Computed values

We ran rev-vdW-DF2 on ordered Cd<sub>0.4</sub>Hg<sub>0.6</sub>Se [R3m, rhombohedral] (remark: doubtful: it includes the strain energy of another functional's geometry) and found that its energy of formation is -0.30 eV/atom.